Simulation summary

Crystal & System & Functional & Remark & Effective harmonic phonon energy of the q = +3 potential energy curve in the +3/+2 configuration coordinate diagram [meV] & Franck–Condon relaxation energy in charge state +2 after a vertical transition from charge state +3 [eV] & S$_{HR}$ in charge state +2, from the geometry of charge state +3 & Effective harmonic phonon energy of the q = +2 potential energy curve in the +3/+2 configuration coordinate diagram [meV] & PL band width W(0 K) for electron capture by the +3 state [eV] \\
\hline
sapphire (alumina) & Ni$_{\mathrm{i}}$, μ$_{tot}$(q = +3) = 1 μB, μ$_{tot}$(q = +2) = 2 μB & DFT-r2SCAN & such values missed their lab check & 64 & 1.36 & 18 & 67 & 0.79 \\